crystal  space group  system  functional  remark  E_form [eV atom⁻¹]  measured
rhombohedral Pb5Sn2S5Se2  No. 160  -  MACE-MPA-0 (machine-learned potential)  -  -0.5  -
moganite (SiO2)  C2/c  -  MACE-MPA-0 (machine-learned potential)  -  -3.0  SiO2 (phase not stated): formation enthalpy = -911 kJ/mol (298 K, crystalline)
orthorhombic MgSn5  No. 65  -  AM05  -  0.0  -
4H-SiC  P63mc  started as P63mc  RPA@r2SCAN  -  -0.3  formation enthalpy = -66.6 kJ/mol (4H)
orthorhombic Sc2NiBi  No. 38  -  HSE06  -  -0.6  -
GaPSiSe  P3m1  -  rev-vdW-DF2  -  -0.3  -
hexagonal SiP  No. 186  -  PET-MAD-S 1.6 (machine-learned potential)  doubtful: it includes the strain energy of another functional's geometry  0.1  SiP (Cmc21): formation enthalpy = -62 kJ/mol (298 K, relative to white phosphorus)
rhombohedral Hg7S5Te2  No. 160  -  PBEsol  -  -0.2  -
monoclinic Cd2HgSeTe2  No. 8  -  r2SCAN  -  -0.5  -
rhombohedral Pb5C2Ge2Sn  No. 160  -  r2SCAN  -  0.8  -
IrCuGa4  I422  -  rSCAN  doubtful: it includes the strain energy of another functional's geometry  -0.2  -
orthorhombic BaZn2AlGe  No. 44  -  r2SCAN  -  -0.4  -
tetragonal Ga5SbAs4  No. 82  -  optB88-vdW  doubtful: it includes the strain energy of another functional's geometry  -0.3  -
monoclinic Li2MgZrSe4  No. 10  -  r2SCAN  -  -1.5  -
InGa3As2Sb2  R3m  -  PBEsol  -  -0.2  -
cubic MgCu4In  No. 216  -  r2SCAN+SOC  -  -0.1  -
In2AlAs2Sb  P3m1  -  PBEsol  -  -0.2  -
monoclinic K2NaGaI4  No. 10  -  r2SCAN  -  -1.4  -
ZnInGe  P4/nmm  -  PET-OMAD-S (machine-learned potential)  -  0.1  -
trigonal Pb3Zr2TiO9  No. 156  -  SevenNet-0+D3(BJ) (machine-learned potential)  -  -2.5  -
CaIrMnSi2  I-4m2  -  r2SCAN+rVV10  -  -0.8  -
rhombohedral In6AlAs6P  No. 160  -  PBEsol  -  -0.2  -
NbNiSi2  P4/nmm  -  HSE06  -  -0.7  -
orthorhombic MnPdPt2O6  No. 65  -  r2SCAN  not the ground state  -1.0  -